SrCaAu₂Zn (space group No. 44), uniaxial strain ε = +2% along [001] by r2SCAN -> maximum first-shell Sr–neighbour separation r_max 3.923 Å, mean transverse normal strain -0.486 %
SrLaAg₂Ga₂ (space group No. 164), +2.4% axial strain along [11-20] at fixed cross-section by r2SCAN (remark: doubtful: the k-mesh, or the interpolation on it, may be too coarse) -> maximum first-shell Sr–neighbour separation r_max 4.068 Å
SrAl₄S₇ (space group No. 15), uniaxial strain ε = -2% along [010] by r2SCAN -> maximum first-shell Sr–neighbour separation r_max 3.369 Å, mean transverse normal strain 0.401 %
SrCa3Te2S2 (space group Cmmm), +0.75% biaxial strain in the (001) plane by r2SCAN -> maximum first-shell Sr–neighbour separation r_max 3.194 Å, lattice strain perpendicular to the (001) planes -0.436 %